Relaxed structures from a DFT study of B on Si's site at the Si core of the 90° Shockley partial in SiC (F-43m)

They can include metastable forms and reference structures, such as a clean host or a free molecule. Learned potentials proposed many of the starting structures, and made any amorphous part.

The defect in the dipole's cell (BC288Si287, charge +3), relaxed in r2SCAN:
576
Lattice="15.0888 -15.1411 0.0158 16.9147 15.1411 -0.0209 0 0 12.3218" pbc="T T T"
C 15.714 -12.926 0.017
Si 17.453 -12.277 0.023
C 12.055 -10.418 0.013
C 17.394 -10.394 0.013
Si 13.834 -9.779 0.012
Si 19.139 -9.731 0.01
C 8.444 -7.886 0.019
Si 10.242 -7.253 0.007
Si 22.702 -4.784 0.017
Si 6.609 -4.701 0.017
C 22.754 -2.902 0.018
C 27.851 -2.919 0.006
C 6.551 -2.79 0.016
Si 2.885 -2.199 0.02
C 2.642 -0.307 0.044
Si 0.818 0.324 0.011
C 27.27 2.155 0.006
C 5.875 2.269 0.005
Si 29.045 2.826 -0.003
C 12.843 4.736 -0.007
C 18.149 4.734 -0.006
C 23.547 4.679 0.028
Si 25.351 5.322 0.006
Si 14.622 5.369 -0.007
Si 19.95 5.354 0.001
C 9.343 7.233 -0.006
C 14.63 7.245 0
C 19.968 7.254 0.001
Si 11.106 7.852 0.014
Si 16.4 7.885 -0.004
Si 21.758 7.883 0.008
C 11.085 9.71 0.043
C 16.367 9.772 -0.005
C 21.74 9.794 0
Si 12.831 10.354 0.002
Si 18.132 10.407 -0.006
C 18.043 12.299 -0.01
Si 14.477 12.906 -0.017
Si 6.056 0.397 0.055
Si 23.543 2.752 0.062
Si 24.526 -2.325 0.167
C 25.058 -0.502 0.604
C 26.594 -0.496 1.316
C 11.561 -0.214 1.367
Si 8.537 0.529 1.415
C 20.029 -10.359 1.54
C 11.131 -7.891 1.549
C 16.49 -7.881 1.545
C 21.775 -7.875 1.538
Si 12.929 -7.258 1.546
Si 23.548 -7.291 1.545
Si 18.258 -7.243 1.544
C 12.966 -5.352 1.538
C 18.29 -5.364 1.538
Si 9.368 -4.685 1.517
Si 14.773 -4.733 1.536
Si 20.066 -4.748 1.54
C 20.146 -2.866 1.531
C 14.876 -2.838 1.529
C 9.408 -2.748 1.467
Si 21.925 -2.272 1.547
Si 16.696 -2.206 1.525
Si 11.298 -2.135 1.466
C 22.167 -0.383 1.482
C 16.925 -0.319 1.506
Si 18.758 0.313 1.486
Si 30.18 0.311 1.516
Si 13.445 0.356 1.49
C 3.264 2.233 1.546
C 13.628 2.226 1.522
C 18.952 2.199 1.519
C 8.428 2.318 1.504
Si 20.793 2.803 1.527
Si 4.972 2.922 1.537
Si 10.225 2.89 1.506
Si 15.421 2.856 1.523
C 10.216 4.745 1.519
C 15.487 4.736 1.532
C 20.843 4.708 1.539
C 26.244 4.662 1.54
Si 6.688 5.42 1.515
Si 11.984 5.371 1.533
Si 17.274 5.37 1.533
C 11.985 7.23 1.549
C 17.29 7.259 1.537
Si 13.748 7.87 1.541
Si 19.073 7.89 1.539
C 13.716 9.744 1.545
C 19.048 9.789 1.537
Si 15.467 10.394 1.535
Si 20.827 10.426 1.539
C 15.38 12.279 1.525
Si 17.118 12.929 1.528
C 16.906 14.821 1.527
C 13.057 -12.937 1.551
Si 14.814 -12.294 1.556
C 14.739 -10.405 1.553
Si 11.131 -9.811 1.554
Si 16.501 -9.767 1.552
Si 7.544 -7.244 1.561
C 23.545 -5.448 1.554
C 7.552 -5.303 1.552
Si 25.295 -4.838 1.62
C 3.842 -2.809 1.563
Si 26.969 -2.331 1.553
Si 5.623 -2.154 1.579
C 5.368 -0.254 1.637
Si 3.482 0.354 1.579
Si 26.269 2.721 1.552
Si 22.653 5.322 1.566
C 22.667 7.249 1.55
C 25.266 -2.998 1.711
C 24.382 2.104 1.654
Si 23.919 0.23 1.865
C 12.147 -2.781 3.046
Si 8.592 -2.147 3.044
C 9.1 -0.29 2.966
C 14.239 -0.311 3.044
C 19.536 -0.334 3.046
C 29.287 -0.338 3.014
Si 16.09 0.329 3.047
Si 21.337 0.268 3.012
Si 27.405 0.262 2.963
Si 10.87 0.379 2.998
C 15.72 -12.925 3.097
Si 17.46 -12.279 3.103
C 12.051 -10.425 3.092
C 17.395 -10.398 3.094
Si 13.832 -9.783 3.09
Si 19.142 -9.747 3.088
C 8.443 -7.888 3.098
C 13.822 -7.885 3.085
C 19.131 -7.881 3.084
Si 15.605 -7.255 3.084
Si 20.893 -7.264 3.08
Si 10.237 -7.245 3.086
C 15.643 -5.363 3.077
C 20.903 -5.413 3.081
C 10.259 -5.31 3.074
Si 22.672 -4.844 3.086
Si 6.655 -4.659 3.099
Si 12.076 -4.704 3.065
Si 17.431 -4.733 3.076
C 22.677 -3.021 3.083
C 27.854 -2.905 3.1
C 17.53 -2.845 3.069
C 6.66 -2.673 3.103
Si 2.88 -2.2 3.098
Si 14.012 -2.201 3.059
Si 19.324 -2.222 3.069
C 2.656 -0.305 3.108
Si 0.832 0.326 3.083
C 11.013 2.241 3.061
C 16.269 2.212 3.061
C 21.653 2.155 3.091
C 27.246 2.16 3.065
C 5.823 2.359 3.089
Si 18.083 2.843 3.062
Si 29.033 2.816 3.064
Si 12.792 2.869 3.06
Si 7.558 2.989 3.056
C 12.842 4.736 3.074
C 18.152 4.735 3.071
C 23.544 4.678 3.128
C 7.576 4.817 3.051
Si 25.352 5.319 3.087
Si 9.346 5.395 3.06
Si 14.62 5.369 3.072
Si 19.955 5.356 3.078
C 9.343 7.242 3.072
C 14.629 7.245 3.079
C 19.977 7.263 3.079
Si 11.11 7.848 3.094
Si 16.399 7.885 3.077
Si 21.772 7.897 3.086
C 11.094 9.695 3.124
C 16.366 9.771 3.075
C 21.768 9.828 3.079
Si 12.831 10.358 3.09
Si 18.131 10.406 3.075
C 18.041 12.298 3.07
Si 14.471 12.915 3.057
Si 6.022 0.52 3.238
Si 23.532 2.753 3.183
Si 24.359 -2.348 3.263
C 23.843 -0.515 3.728
Si 8.137 0.543 4.312
C 22.301 -0.504 4.398
C 26.738 -0.383 4.547
C 13.042 -12.94 4.626
Si 14.807 -12.298 4.634
C 14.735 -10.408 4.633
C 20.029 -10.353 4.639
Si 11.149 -9.788 4.632
Si 16.499 -9.769 4.632
C 11.14 -7.876 4.626
C 16.487 -7.884 4.626
C 21.779 -7.873 4.623
Si 23.55 -7.282 4.632
Si 7.544 -7.246 4.64
Si 12.932 -7.248 4.621
Si 18.255 -7.248 4.623
C 18.285 -5.372 4.618
C 23.548 -5.432 4.638
C 7.555 -5.305 4.638
C 12.964 -5.341 4.609
Si 20.06 -4.762 4.618
Si 9.369 -4.69 4.628
Si 14.771 -4.729 4.612
C 20.133 -2.891 4.613
C 3.83 -2.825 4.633
C 14.869 -2.833 4.602
C 9.415 -2.747 4.629
Si 21.907 -2.33 4.605
Si 26.964 -2.274 4.63
Si 5.599 -2.161 4.643
Si 11.301 -2.186 4.616
Si 16.691 -2.205 4.604
C 11.591 -0.29 4.589
C 16.904 -0.316 4.595
Si 13.473 0.349 4.596
Si 18.73 0.318 4.588
Si 30.157 0.309 4.574
C 3.261 2.233 4.636
C 13.624 2.223 4.604
C 18.937 2.205 4.607
C 8.431 2.342 4.572
Si 20.773 2.818 4.614
Si 26.34 2.802 4.638
Si 4.966 2.932 4.632
Si 10.181 2.924 4.576
Si 15.426 2.856 4.603
C 15.487 4.736 4.612
C 20.836 4.719 4.623
C 26.279 4.707 4.623
C 10.214 4.769 4.603
Si 22.646 5.334 4.648
Si 6.692 5.419 4.603
Si 11.983 5.38 4.613
Si 17.276 5.369 4.612
C 11.988 7.235 4.632
C 17.29 7.257 4.616
C 22.665 7.257 4.631
Si 13.75 7.871 4.621
Si 19.073 7.886 4.619
C 13.721 9.741 4.624
C 19.045 9.783 4.615
Si 15.467 10.397 4.614
Si 20.823 10.419 4.618
C 15.379 12.286 4.603
Si 17.118 12.931 4.606
C 16.903 14.824 4.592
Si 25.305 -4.826 4.678
C 25.281 -2.977 4.736
C 5.228 -0.282 4.718
Si 3.436 0.346 4.668
C 24.557 2.138 4.739
Si 24.99 0.256 4.951
Si 21.509 0.259 6.04
C 12.181 -2.819 6.146
C 17.529 -2.841 6.147
Si 8.375 -2.175 6.13
Si 14.027 -2.207 6.146
Si 19.334 -2.219 6.143
C 8.056 -0.265 6.061
C 14.262 -0.313 6.138
C 19.618 -0.337 6.09
C 29.369 -0.341 6.13
Si 16.087 0.328 6.136
Si 27.57 0.261 6.082
Si 11.09 0.506 6.132
C 16.265 2.212 6.146
C 21.684 2.156 6.132
C 11.014 2.303 6.139
Si 18.079 2.846 6.146
Si 12.822 2.902 6.144
Si 7.576 2.962 6.118
C 7.578 4.798 6.14
Si 9.343 5.396 6.144
Si 14.477 12.907 6.144
C 15.714 -12.925 6.177
Si 17.453 -12.276 6.183
C 12.055 -10.416 6.174
C 17.395 -10.393 6.174
Si 13.833 -9.777 6.173
Si 19.141 -9.73 6.171
C 8.443 -7.887 6.18
C 13.82 -7.877 6.166
C 19.137 -7.863 6.165
Si 10.241 -7.254 6.168
Si 15.605 -7.251 6.164
Si 20.904 -7.244 6.163
C 15.64 -5.358 6.157
C 20.928 -5.377 6.162
C 10.272 -5.334 6.157
Si 22.703 -4.786 6.178
Si 6.614 -4.7 6.177
Si 12.088 -4.724 6.155
Si 17.43 -4.731 6.156
C 22.755 -2.903 6.179
C 27.851 -2.918 6.166
C 6.563 -2.781 6.177
Si 2.886 -2.198 6.181
C 2.64 -0.306 6.206
Si 0.816 0.325 6.172
Si 6.037 0.416 6.215
C 27.271 2.155 6.167
C 5.873 2.277 6.165
Si 23.543 2.752 6.223
Si 29.045 2.827 6.158
C 18.149 4.735 6.155
C 23.547 4.679 6.188
C 12.847 4.753 6.154
Si 25.351 5.322 6.167
Si 14.627 5.377 6.154
Si 19.951 5.355 6.162
C 9.342 7.239 6.155
C 14.632 7.25 6.161
C 19.969 7.256 6.162
Si 11.107 7.856 6.175
Si 16.402 7.888 6.157
Si 21.76 7.885 6.169
C 11.085 9.713 6.204
C 16.368 9.774 6.155
C 21.744 9.797 6.161
Si 12.832 10.356 6.163
Si 18.133 10.408 6.155
C 18.044 12.3 6.151
Si 24.526 -2.325 6.328
C 25.058 -0.502 6.765
C 26.594 -0.496 7.477
C 9.412 -2.755 7.641
C 22.167 -0.383 7.642
Si 18.756 0.313 7.647
Si 8.5 0.53 7.631
C 13.057 -12.936 7.711
Si 14.813 -12.293 7.717
C 14.739 -10.404 7.713
C 20.03 -10.357 7.702
Si 11.131 -9.811 7.716
Si 16.501 -9.766 7.713
C 11.13 -7.89 7.711
C 16.49 -7.88 7.705
C 21.776 -7.875 7.7
Si 12.927 -7.255 7.709
Si 23.549 -7.291 7.71
Si 7.544 -7.245 7.723
Si 18.258 -7.243 7.704
C 18.29 -5.364 7.698
C 23.546 -5.448 7.716
C 7.553 -5.304 7.714
C 12.962 -5.345 7.704
Si 9.368 -4.692 7.684
Si 14.771 -4.731 7.698
Si 20.066 -4.748 7.701
C 20.146 -2.867 7.691
C 3.846 -2.807 7.724
C 14.87 -2.835 7.692
Si 21.925 -2.273 7.707
Si 26.969 -2.331 7.714
Si 5.628 -2.153 7.74
Si 11.3 -2.186 7.671
Si 16.693 -2.206 7.687
C 11.597 -0.284 7.683
C 16.919 -0.317 7.669
Si 30.18 0.311 7.677
Si 3.477 0.357 7.739
Si 13.476 0.355 7.678
C 3.265 2.235 7.707
C 13.623 2.226 7.684
C 18.952 2.2 7.679
C 8.416 2.326 7.675
Si 26.27 2.721 7.713
Si 20.793 2.803 7.688
Si 4.97 2.927 7.702
Si 10.195 2.932 7.706
Si 15.425 2.858 7.687
C 15.487 4.737 7.693
C 20.843 4.708 7.7
C 26.244 4.662 7.701
C 10.209 4.77 7.692
Si 22.653 5.322 7.727
Si 6.69 5.421 7.679
Si 11.984 5.379 7.7
Si 17.275 5.371 7.695
C 11.985 7.235 7.711
C 22.667 7.249 7.711
C 17.291 7.26 7.698
Si 13.749 7.873 7.703
Si 19.074 7.891 7.7
C 13.717 9.746 7.706
C 19.049 9.79 7.698
Si 15.467 10.395 7.696
Si 20.829 10.428 7.7
C 15.38 12.28 7.686
Si 17.118 12.929 7.689
C 16.905 14.822 7.688
Si 25.296 -4.838 7.782
C 5.373 -0.252 7.793
C 24.382 2.104 7.815
C 25.267 -2.997 7.873
Si 23.919 0.23 8.025
Si 27.405 0.262 9.124
C 13.822 -7.885 9.246
C 19.131 -7.881 9.245
Si 15.605 -7.255 9.244
Si 20.893 -7.264 9.242
C 15.643 -5.363 9.237
C 20.903 -5.412 9.241
C 10.259 -5.31 9.24
Si 22.672 -4.844 9.248
Si 12.076 -4.703 9.245
Si 17.431 -4.733 9.237
C 22.677 -3.021 9.244
C 12.148 -2.78 9.244
C 17.53 -2.845 9.228
Si 8.594 -2.15 9.221
Si 14.012 -2.2 9.231
Si 19.324 -2.222 9.229
C 9.108 -0.297 9.161
C 14.24 -0.311 9.228
C 19.536 -0.334 9.206
C 29.287 -0.338 9.175
Si 0.831 0.326 9.243
Si 16.09 0.33 9.218
Si 21.337 0.268 9.172
C 11.011 2.238 9.22
C 16.269 2.212 9.223
C 27.246 2.16 9.226
Si 18.084 2.843 9.223
Si 29.033 2.816 9.225
Si 12.791 2.868 9.231
Si 7.554 2.994 9.231
C 12.842 4.735 9.235
C 18.153 4.735 9.232
C 7.575 4.821 9.218
Si 25.352 5.319 9.249
Si 9.345 5.395 9.241
Si 14.619 5.369 9.235
Si 19.955 5.356 9.239
C 9.343 7.242 9.242
C 14.629 7.244 9.24
C 19.977 7.264 9.24
Si 16.399 7.885 9.238
Si 21.772 7.897 9.247
C 16.366 9.771 9.236
C 21.768 9.828 9.241
Si 18.131 10.407 9.236
C 18.041 12.299 9.23
Si 14.471 12.915 9.218
C 15.72 -12.925 9.258
Si 17.46 -12.278 9.266
C 12.051 -10.425 9.253
C 17.395 -10.398 9.254
Si 13.832 -9.783 9.251
Si 19.142 -9.747 9.251
C 8.443 -7.888 9.26
Si 10.238 -7.245 9.25
Si 6.655 -4.659 9.262
C 27.854 -2.905 9.261
C 6.66 -2.673 9.265
Si 2.88 -2.2 9.259
C 2.656 -0.304 9.267
Si 10.869 0.375 9.285
C 21.653 2.155 9.251
C 5.82 2.363 9.253
Si 23.532 2.752 9.344
C 23.544 4.678 9.289
Si 11.11 7.848 9.259
C 11.094 9.695 9.286
Si 12.831 10.358 9.252
Si 24.359 -2.348 9.424
Si 6.023 0.525 9.395
C 23.843 -0.515 9.888
Si 8.14 0.539 10.498
C 22.301 -0.503 10.559
C 26.738 -0.383 10.708
Si 18.732 0.317 10.749
Si 30.158 0.308 10.735
C 8.432 2.338 10.737
C 13.042 -12.94 10.787
Si 14.807 -12.299 10.795
C 14.735 -10.409 10.793
C 20.028 -10.354 10.802
Si 11.149 -9.788 10.793
Si 16.499 -9.77 10.793
C 11.141 -7.878 10.788
C 16.487 -7.884 10.786
C 21.777 -7.872 10.785
Si 12.933 -7.251 10.784
Si 23.549 -7.282 10.797
Si 7.545 -7.244 10.802
Si 18.255 -7.248 10.784
C 18.286 -5.372 10.779
C 23.547 -5.432 10.801
C 7.555 -5.304 10.8
C 12.969 -5.348 10.775
Si 20.06 -4.762 10.779
Si 25.305 -4.826 10.84
Si 9.37 -4.683 10.794
Si 14.774 -4.731 10.775
C 20.133 -2.89 10.773
C 3.827 -2.826 10.793
C 14.875 -2.836 10.765
C 9.413 -2.742 10.803
Si 21.907 -2.329 10.766
Si 26.964 -2.274 10.791
Si 5.594 -2.161 10.803
Si 16.693 -2.205 10.766
Si 11.301 -2.132 10.821
C 16.911 -0.317 10.759
Si 3.439 0.345 10.827
Si 13.444 0.349 10.784
C 3.259 2.232 10.797
C 13.63 2.222 10.765
C 18.938 2.205 10.767
Si 20.773 2.818 10.775
Si 26.34 2.801 10.799
Si 4.965 2.929 10.799
Si 10.204 2.874 10.774
Si 15.423 2.854 10.766
C 10.218 4.739 10.776
C 15.487 4.734 10.773
C 20.836 4.719 10.784
C 26.279 4.707 10.784
Si 22.646 5.335 10.809
Si 6.689 5.421 10.769
Si 11.98 5.37 10.779
Si 17.274 5.368 10.774
C 11.986 7.229 10.794
C 17.289 7.256 10.777
C 22.665 7.257 10.792
Si 13.749 7.867 10.783
Si 19.072 7.886 10.78
C 13.72 9.738 10.785
C 19.044 9.782 10.776
Si 15.467 10.396 10.775
Si 20.821 10.418 10.779
C 15.379 12.285 10.764
Si 17.118 12.93 10.767
C 16.904 14.824 10.753
C 25.281 -2.977 10.897
C 5.226 -0.282 10.873
C 11.566 -0.218 10.907
C 24.557 2.138 10.9
Si 24.989 0.256 11.112
C 7.989 -0.265 12.214
Si 21.51 0.259 12.201
Si 27.571 0.261 12.243
C 13.822 -7.881 12.327
C 19.136 -7.863 12.326
Si 15.606 -7.253 12.325
Si 20.903 -7.243 12.324
C 15.643 -5.361 12.318
C 20.927 -5.376 12.324
C 10.274 -5.334 12.319
Si 12.09 -4.722 12.317
Si 17.431 -4.731 12.317
C 12.193 -2.825 12.307
C 17.532 -2.842 12.308
Si 8.356 -2.168 12.288
Si 14.032 -2.203 12.307
Si 19.335 -2.219 12.304
C 14.278 -0.314 12.3
C 19.621 -0.337 12.251
C 29.37 -0.341 12.291
Si 16.087 0.325 12.298
B 11.25 0.553 12.293
C 11.042 2.15 12.299
C 16.266 2.211 12.307
C 21.685 2.156 12.293
Si 18.077 2.845 12.307
Si 12.802 2.873 12.304
Si 7.576 2.959 12.279
C 7.577 4.797 12.301
Si 9.345 5.384 12.305
